Compound; Space group; Case; Method; Work function [eV]
(100)-oriented SnTi4 surface; P21/m, monoclinic; -; DFT-r2SCAN; 4.02
(112)-oriented Ga5NiSc surface; P4/mmm, tetragonal; spin-unpolarized; DFT-r2SCAN; 4.46
(111)-oriented Ti3Si2 surface; P4/mbm, tetragonal; -; DFT-r2SCAN; 4.24
(112)-oriented Sn2AgTe3 surface; Immm, orthorhombic; -; DFT-r2SCAN; 4.74
RbBi2; Fd-3m; (331) surface; DFT-r2SCAN; 2.89
Y12MgCo5; Immm; (101) surface; DFT-r2SCAN; 3.34
(131)-oriented Nb2TiC3 surface; C2/m, monoclinic; -; DFT-r2SCAN; 3.62
Ti5In4Ga; P4/mmm; (105) surface; DFT-r2SCAN; 4.21
(11-22)-oriented CrSr3N3 surface; P63/m, hexagonal; spin-unpolarized; DFT-r2SCAN; 2.33
(101)-oriented L10 GaMn surface; -; -; DFT-r2SCAN; 4.54
LiFe6Ge6; P6/mmm; (10-11) surface; DFT-r2SCAN; 4.21
(411)-oriented Ni4Ti4Ge7 surface; I4/mmm, tetragonal; spin-unpolarized; DFT-r2SCAN; 4.66